Computed values

compound  space group  functional  result
KO3Pd2  R-3m, rhombohedral  r2SCAN meta-GGA  Vzz at the K nucleus -3.51 ×10²¹ V/m²; ηQ(K) 0.00; absolute value of eQV_zz/h at the potassium nucleus 5.11 MHz; highest pure quadrupole resonance frequency of potassium 2.56 MHz; Vzz at the O nucleus 4.66 ×10²¹ V/m²; ηQ(O) 0.93
CPuRu2Si  Cmcm, orthorhombic  r2SCAN meta-GGA  Vzz at the Ru nucleus -6.24 ×10²¹ V/m²; ηQ(Ru) 0.42; absolute value of eQV_zz/h at the ruthenium nucleus 69.4 MHz; highest pure quadrupole resonance frequency of ruthenium 20.2 MHz; Vzz at the Si nucleus 1.61 ×10²¹ V/m²; ηQ(Si) 0.09
Ca2N2Zn  I4/mmm, tetragonal  r2SCAN meta-GGA  Vzz at the Ca nucleus 4.54 ×10²¹ V/m²; ηQ(Ca) 0.00; absolute value of eQV_zz/h at the calcium nucleus 4.48 MHz; highest pure quadrupole resonance frequency of calcium 0.960 MHz; Vzz at the Zn nucleus -21.2 ×10²¹ V/m²; ηQ(Zn) 0.00
Rb2CuCl4·2H2O  P4_2/mnm, tetragonal  r²SCAN+U  Vzz at the H nucleus 3.42 ×10²¹ V/m²; ηQ(H) 0.15; absolute value of eQV_zz/h at the hydrogen nucleus 0.236 MHz; highest pure quadrupole resonance frequency of hydrogen 0.186 MHz
Co2Ni4Sc  I4/mmm, tetragonal  r2SCAN meta-GGA  Vzz at the Sc nucleus 0.17 ×10²¹ V/m²; ηQ(Sc) 0.00; absolute value of eQV_zz/h at the scandium nucleus 0.894 MHz; highest pure quadrupole resonance frequency of scandium 0.192 MHz; Vzz at the Co nucleus -3.55 ×10²¹ V/m²; ηQ(Co) 0.00
Ca5In3La  P6_3/mcm, hexagonal  r2SCAN meta-GGA  Vzz at the La nucleus 3.29 ×10²¹ V/m²; ηQ(La) 0.00; absolute value of eQV_zz/h at the lanthanum nucleus 16.4 MHz; highest pure quadrupole resonance frequency of lanthanum 3.52 MHz; Vzz at the In nucleus 5.57 ×10²¹ V/m²; ηQ(In) 0.88
Au4Ge3La2Sn  P-4m2, tetragonal  r2SCAN meta-GGA  Vzz at the La nucleus 4.26 ×10²¹ V/m²; ηQ(La) 0.25; absolute value of eQV_zz/h at the lanthanum nucleus 21.2 MHz; highest pure quadrupole resonance frequency of lanthanum 4.52 MHz; Vzz at the Sn nucleus -14.8 ×10²¹ V/m²; ηQ(Sn) 0.00
Ga2Se4Sr  I422, tetragonal  r²SCAN+rVV10  Vzz at the Sr nucleus 1.57 ×10²¹ V/m²; ηQ(Sr) 0.00; absolute value of eQV_zz/h at the strontium nucleus 11.6 MHz; highest pure quadrupole resonance frequency of strontium 1.93 MHz; Vzz at the Ga nucleus 1.27 ×10²¹ V/m²; ηQ(Ga) 0.92
CMo2  R-3m, rhombohedral  r2SCAN meta-GGA  Vzz at the Mo nucleus -2.78 ×10²¹ V/m²; ηQ(Mo) 0.00; absolute value of eQV_zz/h at the molybdenum nucleus 1.48 MHz; highest pure quadrupole resonance frequency of molybdenum 0.444 MHz; Vzz at the C nucleus 0.28 ×10²¹ V/m²; ηQ(C) 0.00
VZn3Zr4  P4/mmm, tetragonal  r2SCAN meta-GGA  Vzz at the V nucleus 2.37 ×10²¹ V/m²; ηQ(V) 0.00; absolute value of eQV_zz/h at the vanadium nucleus 2.98 MHz; highest pure quadrupole resonance frequency of vanadium 0.638 MHz
F3ORbV  Pbam, orthorhombic  r²SCAN+U  Vzz at the Rb nucleus 2.35 ×10²¹ V/m²; ηQ(Rb) 0.52; absolute value of eQV_zz/h at the rubidium nucleus 7.60 MHz; highest pure quadrupole resonance frequency of rubidium 3.97 MHz; Vzz at the V nucleus -4.07 ×10²¹ V/m²; ηQ(V) 0.26
Mg3Ga4Al  Pmma  r2SCAN meta-GGA  Vzz at the Al nucleus 0.22 ×10²¹ V/m²; ηQ(Al) 0.71; absolute value of eQV_zz/h at the aluminum nucleus 0.791 MHz; highest pure quadrupole resonance frequency of aluminum 0.219 MHz